Computed values

Within r2SCAN meta-GGA, CoRu3 (P63/mmc) is found to have a formation energy of 0.1 eV/atom.

Within HSE06 hybrid DFT, MgBe₂P₂ (#164) is found to have a calculated band gap of 1.3 eV.

Within r2SCAN meta-GGA, K2BaAl3Si3 (P63/mcm) is found to have a formation energy of -0.2 eV/atom.

Ca2PbO4 (Pbam) was studied in r2SCAN meta-GGA, where its density equals 6.04 g/cm³, its energy above competing phases equals -41 meV/atom and its cohesive energy equals 4.98 eV/atom.

BeSnF₄ (#62) was studied in r2SCAN+rVV10, where its bulk modulus equals 22 GPa.

Cs₂Mg₂(SO₄)₃ (#198) was studied in r2SCAN meta-GGA, where its volume equals 14 Å³/atom.

K₄SiSeS₃ (#218) was studied in r2SCAN+rVV10, where its formation energy equals -1.4 eV/atom.

Ga₂WN₄ (#82) was studied in a learned potential, on a structure that the potential relaxed and DFT didn't, where its volume by a learned potential, on a structure that it relaxed and DFT didn't equals 13.36 Å³ per atom, its formation energy by a learned potential, on a structure that it relaxed and DFT didn't equals -0.203 eV per atom and its energy above rivals by a learned potential, on a structure that it relaxed and DFT didn't equals 324 meV per atom.